Simulation summary

| compound | symmetry | case | theory | remark | result |
|---|---|---|---|---|---|
| HgSnF6 | R-3 | - | r2SCAN | - | volume 15.2 Å³ per atom |
| Co1 Ge2 Pt1 Si2 | R-3m, rhombohedral | - | r2SCAN | - | resistivity times mean free path, ρλ (along c) 22.70 10⁻¹⁶ Ω m² |
| Sr4Te2Br3Cl | Cm | - | rVV10 | doubtful | mean electron mass 0.49 electron masses |
| LiTaSe3 | R3c | - | MACE-MPA-0 (machine-learned potential) | - | elastic constant C11 58.86 GPa; elastic constant C12 29.22 GPa; elastic constant C13 25.95 GPa; elastic constant C33 73.67 GPa; elastic constant C44 2.50 GPa |
| C1 N1 Ta1 Ti1 | P-6m2, hexagonal | - | TPSS | - | net moment 0.06 μB per atom |
| Ag1 Ca1 Ge2 Si1 | I4mm, tetragonal | - | PBEsol | - | density of states within about 0.2 eV of the Fermi level 0.248 states/eV per atom; Drude plasma energy (mean over directions) 5.399 eV; Drude plasma energy (in the basal plane) 6.425 eV; Drude plasma energy (along c) 2.214 eV; resistivity times mean free path, ρλ (mean over directions) 18.56 10⁻¹⁶ Ω m²; resistivity times mean free path, ρλ (in the basal plane) 13.64 10⁻¹⁶ Ω m² |
| TiMo2Si2C5 | R3m | +2% biaxial strain in the (0001) plane | LDA | - | volume 11.8 Å³ per atom |
| N5 Nb4 Ti1 | Amm2, orthorhombic | - | r2SCAN | - | density of states within about 0.2 eV of the Fermi level 0.392 states/eV per atom |
| Pt3 Sc2 Ta1 | Immm, orthorhombic | - | SevenNet-l3i5 (machine-learned potential) | - | volume 18.6 Å³ per atom |
| Ir1 Rh1 Si1 Zn1 | F-43m, cubic | - | vdW-DF-C09 | - | density of states within about 0.2 eV of the Fermi level 0.465 states/eV per atom; mean Fermi velocity 3.997 10⁵ m/s |
| Ag5 Sb1 Y1 | P4/mmm, tetragonal | - | SevenNet-0 (machine-learned potential) | doubtful: it relaxed to a cell whose proportions differ from the given one's by over 8% | volume 22.1 Å³ per atom |
| O4 Sn1 Ti1 | Cmmm, orthorhombic | - | PET-OMat-S (machine-learned potential) | - | volume 11.7 Å³ per atom |